First-principles data

trigonal Sr2LaFe2RuO9 in P-3m1 by MACE-MPA-0 (machine-learned potential) (remark: doubtful: the cell and its end members may not have kept one structure) -> ΔE_mix vs. P-3m1 Sr2LaFe3O9 and P-3m1 Sr2LaRu3O9 -70.95 meV atom⁻¹